Calculated properties

Q: What does HSE give for the (11-20) surface of Sc4ZnC2Bi (space group P-6m2) (8.4 Å film)?
A: The density of states N(E) averaged over approximately EF ± 0.2 eV is 0.499 states/eV per atom.

Task: estimate the r²SCAN result for Sb incorporated on the Se sublattice in CuIn2AsSe2 (space group I-4m2) (1 in 10).
Answer: theoretical gap between the highest occupied and lowest unoccupied levels 0.000 eV

Q: What does HISS+SOC give for a 2D sheet of HfSn2S2Se4 (space group C2/m) (2 layers)?
A: The theoretical Eg (direct) is 1.829 eV.

Q: What does GGA-PBEsol give for In incorporated on the Sn sublattice in SnGe5Si2 (space group Pmm2) (1 in 4)?
A: The energy of substitution is 0.49 eV.

Task: estimate the r²SCAN result for the (001) surface of Cu3Nb2O8 (space group P-1) (11.5 Å film) (remark: not the ground state).
Answer: largest local magnetic moment (spin contribution) 0.681 Bohr magnetons

Task: estimate the optPBE-vdW result for Sc5Si3 (101) (space group I4/mcm) (11.9 Å film) (remark: doubtful: it includes the strain energy of another functional's geometry).
Answer: E_surf 1.39 J m⁻²

Task: estimate the r²SCAN result for Ca2Pd4InSn (space group P-3m1).
Answer: cell volume per atom 20.6 Å³ per atom

Task: estimate the HSE result for Sn incorporated on the Al sublattice (6-fold site) in La3NiAl5 (space group P-62m) (20% Sn).
Answer: density of states N(E) averaged over approximately EF ± 0.4 eV 0.418 states/eV per atom